DFT results

Compound	Symmetry	Theory	Remark	Energy of mixing from HfZrO4 and GeZrO4 in the Pban structure [meV/atom]
Ge1 Hf1 O8 Zr2	#111	revTPSS	doubtful: it includes the strain energy of another functional's geometry	-36.58